Ta5Pt [Cmmm], (010) surface, 13.5 Å film by GGA-PBEsol => vacuum work function 4.72 eV
ordered Sr0.5Ca0.5Ag(110) surface [P4/mmm], 5.3 Å film by r²SCAN+D3(BJ)-ATM => vacuum work function 2.56 eV
S3TaTeW [Cm], atomically thin sheet, 1 layer by HSE06+D3(BJ) (remark: doubtful) => vacuum work function 5.87 eV
Au3Pd4Sn2(001) surface [C2/m], 8.4 Å film by optPBE-vdW => vacuum work function 5.13 eV
C2Ga2TaTi3(11-20) surface [P3m1], 6.1 Å film by GGA-PBEsol => vacuum work function 3.39 eV
WZn3Zr4(110) surface [P4/mmm], 11.8 Å film by HSE => vacuum work function 4.25 eV
In3Ir(100) surface [Pnma], 11.2 Å film by HSE => vacuum work function 4.31 eV
MoNNb(100) surface [P4/nmm], 7.7 Å film by GGA-PBEsol => vacuum work function 3.91 eV
HfInNb(110) surface [I4mm], 22.6 Å film by r²SCAN => vacuum work function 4.48 eV
Pd3CuGa2 [Ibam], (010) surface, 19.7 Å film by HSE12s => vacuum work function 4.71 eV
InPd2Ti2(100) surface [P4/mbm], 14.7 Å film by HISS => vacuum work function 3.81 eV
MgZr2As2 [P4/mbm], (101) surface, 12.8 Å film by HSE => vacuum work function 3.70 eV
Ti2TaMo6 [C2/m], (001) surface, 8.2 Å film by GGA-PBEsol => vacuum work function 3.80 eV
N5Nb3Ti2(110) surface [I4/mmm], 4.3 Å film by GGA-PBEsol => vacuum work function 3.07 eV
AuInSb(11-20) surface [P3m1], 8.1 Å film by SOGGA (remark: doubtful) => vacuum work function 4.42 eV
IrLaZn(11-20) surface [P-6m2], 6.5 Å film by r²SCAN+D3(BJ)-ATM+SOC => vacuum work function 3.40 eV
hexagonal tantalum heminitride(10-11) surface [P-31m], 10.0 Å film by vdW-DF-cx => vacuum work function 3.08 eV
CoCu4Pt5(101) surface [P4/mmm], 10.8 Å film by HSE (remark: doubtful: the cells may differ in a second way, such as a distortion that only some of them made, so their differences needn't come from the stated change) => vacuum work function 4.92 eV
Au2Ti(101) surface [I4/mmm], 15.8 Å film by SOGGA => vacuum work function 4.94 eV
AlLaPt(001) surface [Pnma], 3.9 Å film by MS-PBEl => vacuum work function 2.14 eV
CoLa2O6Rh(11-20) surface [R-3], 8.4 Å film by GGA-PBEsol (remark: doubtful) => vacuum work function 4.81 eV
Co5CuGa4 [P4/mmm], (110) surface, 8.0 Å film by HSEsol => vacuum work function 4.33 eV
CoIrSc2(110) surface [Fm-3m], 4.4 Å film by BEEF-vdW (remark: doubtful: the cells may be in different spin or electronic states, so their differences needn't come from the stated change) => vacuum work function 3.83 eV
BaMg2AuSi [I4mm], (100) surface, 6.8 Å film by r²SCAN => vacuum work function 3.48 eV
N5Sc4Zr(010) surface [Immm], 8.9 Å film by HSE12s (remark: doubtful) => vacuum work function 2.08 eV
CaLa2Zn [P4mm], (110) surface, 7.7 Å film by GGA-PBEsol => vacuum work function 2.94 eV
Ni5Rh4, (100) slab, about 8 Å thick ({110} on the underlying cubic axes), with Pt for the outermost Ni by GGA-PBEsol => vacuum work function 4.82 eV
RuTi2W(110) surface [P4/mmm], 4.3 Å film by GGA-PBEsol => vacuum work function 4.17 eV
GaInZn, (001) slab, about 12 Å thick (on the ordered crystal's own axes), with Al for the outermost Ga by HSE (remark: doubtful) => vacuum work function 3.76 eV
Sc5SiTe4(100) surface [I4/m], 4.5 Å film by r²SCAN+D3(BJ)-ATM => vacuum work function 3.55 eV
AlCaPt2Si(100) surface [P4/nmm], 4.1 Å film by r²SCAN+SOC (remark: doubtful) => vacuum work function 3.42 eV
Fe2Ir5Ni2(001) surface [C2/m], 11.1 Å film by DFT-LDA (remark: not the ground state) => vacuum work function 4.87 eV